With harmonic transition-state theory on r²SCAN+rVV10//rev-vdW-DF2, we obtain for *Al(CH3)3 + *Ti(CH3)Cl3 → *Al(CH3)3Cl + *Ti(CH3)Cl2 on Al-terminated Al3Ti(110) (remark: the same calculation in rev-vdW-DF2 missed its lab check on barriers; may include the slab's own magnetism; the program warned about an electronic state; only an estimate, as no saddle converged; further bonds break past the saddle) a log10 of the backward rate constant in s⁻¹ (300 °C, per site at unit coverages) of 5.1.